DFT results

According to DFT-r2SCAN, an O vacancy near the interface of monoclinic-phase HfO₂(001) on an amorphous SiO₂ layer (0.6 Å into the amorphous SiO2 from interface 1, total charge 0, reaction: the O vacancy + H2 → 2 H on its cations) (remark: one path at one site in one model; a lower spin state wasn't relaxed; not checked against measurements) has an energy of the transition state with respect to the neutral site plus free H₂ of 2.02 eV.